slab model of the orthorhombic Pca21 ZrO₂ (111) surface (free-standing, 5 cation layers), polar direction c, at the film's own equilibrium in-plane lattice, areas of the bulk-truncated cell, no surface passivation by LDA on r²SCAN+rVV10 geometries (remark: not checked against measurements; includes the effect of the field from its faces' net charge) -> slab energy in excess of the bulk crystal divided by the total area of both surfaces 1.452 J/m^2, energy with respect to the bulk monoclinic (P21/c) phase 454.7 meV per cation